Simulation summary

r2SCAN+rVV10 gives Zn$_2$(BO$_3$)(OH) [P2$_1$] a bulk modulus B of 36 GPa.

r²SCAN gives SrCu4Si [Cmmm] a bulk modulus B of 97 GPa.

r²SCAN gives YRu$_2$RhB$_2$ [Cmmm] a bulk modulus B of 232 GPa.

r2SCAN+rVV10 predicts that Sc$_4$SnS$_2$ [I4$_1$/amd] has a bulk modulus B of 85 GPa.

r²SCAN gives TaCd$_8$Zn$_7$Si$_{16}$P$_{32}$ [I$\bar{4}$] a bulk modulus B of 88 GPa.

r²SCAN gives La$_{31}$Pb [Pm$\bar{3}$m] a bulk modulus B of 25 GPa.

r²SCAN gives MoRu$_4$Al$_3$ [P4/mmm] a bulk modulus B of 245 GPa.

r²SCAN predicts that ilmenite sodium bismuthate [R$\bar{3}$] has a bulk modulus B of 68 GPa.

r²SCAN gives L12 LiAl$_3$ a bulk modulus B of 70 GPa.

PBEsol predicts that HfTi$_2$C$_2$ [R$\bar{3}$m] has a bulk modulus B of 159 GPa.

r²SCAN gives IrIn$_3$ [Pnma] a bulk modulus B of 107 GPa.

r²SCAN predicts that Ti5GaSb2 [I4/mcm] has a bulk modulus B of 128 GPa.

r²SCAN predicts that Zr2Ti2N3 [C2/m] has a bulk modulus B of 220 GPa.

r²SCAN gives YFe$_4$Al$_8$ [I4/mmm] a bulk modulus B of 118 GPa.

r²SCAN predicts that Zn$_2$VN$_3$ [Cmc2$_1$] has a bulk modulus B of 171 GPa.

r2SCAN+rVV10 predicts that Sr$_4$PtO$_6$ [R$\bar{3}$c] has a bulk modulus B of 109 GPa.